{"compound": "AcNbO4", "space_group": "I41/a", "method": "r²SCAN+rVV10", "density [g/cm³]": 7.03, "energy above competing phases [meV/atom]": -99, "cohesive energy [eV/atom]": 7.13}
{"compound": "hexagonal Cs2Ni3In5", "space_group": "P6/mmm", "method": "r²SCAN+rVV10", "density [g/cm³]": 4.92, "cohesive energy [eV/atom]": 3.16, "states at Fermi level [per eV per atom]": 0.379}
{"compound": "rhombohedral Ca3MoO6", "space_group": "R-3", "method": "r²SCAN+U", "density [g/cm³]": 3.76, "energy above competing phases [meV/atom]": -3}
{"compound": "Cs5Pd7Sc5Te19", "space_group": "P3m1", "method": "r²SCAN+rVV10", "density [g/cm³]": 6.34, "energy above competing phases [meV/atom]": 62, "cohesive energy [eV/atom]": 3.81, "states at Fermi level [per eV per atom]": 0.31}
{"compound": "hexagonal HgMoTe2", "space_group": "P63/mmc", "method": "r²SCAN+rVV10", "density [g/cm³]": 8.55, "energy above competing phases [meV/atom]": 28, "cohesive energy [eV/atom]": 3.14}
{"compound": "trigonal Hg(NO3)2", "space_group": "P-3", "measured": "Hg(NO3)2 (phase not stated): density 4.3 g/cm³ (298 K)", "method": "r²SCAN+D4", "density [g/cm³]": 4.80}
{"compound": "monoclinic Ag3AuIn2(SO4)6", "space_group": "C2/m", "method": "r²SCANh", "density [g/cm³]": 4.53, "energy above competing phases [meV/atom]": 30}
{"compound": "trigonal IrCu", "space_group": "P-3m1", "method": "DFT (r2SCAN)", "density [g/cm³]": 16.20, "energy above competing phases [meV/atom]": 41, "cohesive energy [eV/atom]": 5.45, "states at Fermi level [per eV per atom]": 0.58}
{"compound": "orthorhombic YGaS3", "space_group": "Ama2", "method": "r²SCAN+rVV10", "density [g/cm³]": 3.34, "energy above competing phases [meV/atom]": 63, "cohesive energy [eV/atom]": 4.89}
{"compound": "γ-sodium aluminate", "measured": "NaAlO2 (β, Pna21): density 2.74 g/cm³", "method": "DFT (r2SCAN)", "density [g/cm³]": 2.74, "cohesive energy [eV/atom]": 5.40}
{"compound": "Na4LiInO4", "space_group": "Pmmn", "method": "DFT (r2SCAN)", "density [g/cm³]": 3.27, "energy above competing phases [meV/atom]": 57, "cohesive energy [eV/atom]": 3.57}
{"compound": "tetragonal Hg2Cd3SeS4", "space_group": "I-4m2", "method": "r²SCAN+rVV10", "density [g/cm³]": 6.06, "energy above competing phases [meV/atom]": 20, "cohesive energy [eV/atom]": 2.60}
{"compound": "tetragonal La24AcAs23", "space_group": "I422", "method": "r²SCAN+rVV10", "density [g/cm³]": 6.84, "energy above competing phases [meV/atom]": 287, "cohesive energy [eV/atom]": 5.13, "states at Fermi level [per eV per atom]": 0.41}
{"compound": "orthorhombic GaAl3Ge4As4O24", "space_group": "Pmm2", "method": "r²SCAN+rVV10", "density [g/cm³]": 5.72, "energy above competing phases [meV/atom]": 3, "cohesive energy [eV/atom]": 5.13}
{"compound": "Sc2TeSe2", "space_group": "R-3m", "method": "r²SCAN+rVV10", "density [g/cm³]": 4.84, "energy above competing phases [meV/atom]": 76, "cohesive energy [eV/atom]": 4.99}
{"compound": "orthorhombic Cs2Te2", "space_group": "Pbam", "method": "r²SCAN+rVV10", "density [g/cm³]": 4.94, "energy above competing phases [meV/atom]": -43, "cohesive energy [eV/atom]": 2.74}